diamond cubic Si in Fd-3m, Sn on Si's site next to interstitial Ni, charge +1, spin 1/2, about Cs symmetry, nucleus: Ni with 5 Si at 2.26 to 2.38 Å and 1 Sn at 2.52 Å, part of the defect and with the most spin / r²SCAN on HSE06 geometries (remark: transition-metal guests' couplings missed their lab check; sensitive to the k-mesh; much of the isotropic part may be the PAW potential's error; the orbital term is left out, and may be large) / A_iso(⁶¹Ni) 23.4 MHz
zinc blende SiC, Ni atom occupying a Si lattice site, 3C polytype, charge 0, spin 1, about Cs symmetry, nucleus: Ni with 4 C at 1.95 to 1.96 Å, part of the defect and with the most spin / DD-PBE0 on HSE06 geometries (remark: transition-metal guests' couplings missed their lab check; much of the isotropic part may be the PAW potential's error; the orbital term is left out, and may be large) / A_iso(⁶¹Ni) 30.9 MHz
MgO in Fm-3m, Ni atom occupying a Mg lattice site, charge 0, spin 1, about Oh symmetry, nucleus: Ni with 6 O at 2.11 Å, part of the defect and with the most spin / DD-PBE0 on HSE06 geometries (remark: transition-metal guests' couplings missed their lab check; much of the isotropic part may be the PAW potential's error; the orbital term is left out, and may be large) / A_iso(⁶¹Ni) 77.9 MHz